DFT results

Formula; Symmetry; Case; Theory; Remark; Result; experimental value
W2Fe6C; Pmmm, no. 47; -; r²SCAN; -; "density 10.96 g/cm³; energy above competing phases 112 meV/atom; cohesive energy 5.65 eV/atom; states at Fermi level 0.50 per eV per atom"; -
Zn2BeIn4Te9; C2, no. 5; light: sun, lifetime: 1, gap: HSE06, bands: semilocal; a photovoltaic cell's simulation (drift-diffusion, with HSE06's gap and AMSET on r²SCAN's bands); -; "cell efficiency in sunlight 15.4 %; open-circuit voltage in sunlight 0.73 V; short-circuit current per watt in sunlight 274 mA/W; fill factor in sunlight 77 %"; -
cuprite (Cu2O); -; treated as non-magnetic; r²SCAN; -; formation energy -0.49 eV per atom; Cu2O (cubic, Pn-3m): formation enthalpy = -168.6 kJ/mol
Gd3Y13O23(11-3) surface; P1, no. 1; -; r²SCAN; may be polar; surface energy 1.06 J/m²; -
Th3SbAs3; P4/nmm; -; HSE; -; calculated band gap 0.00 eV; -
CuMg2InTe4; I-42m, no. 121; -; HSE; -; calculated band gap 1.75 eV; -
NbO2F; P4mm; -; r²SCAN; -; "density 3.24 g/cm³; energy above competing phases 67 meV/atom; cohesive energy 6.28 eV/atom"; NbO2F (Pm-3m): density = 4 g/cm³
Fe3V2O8; Cmc21, no. 36; -; r²SCAN+U; -; formation energy -2.00 eV per atom; -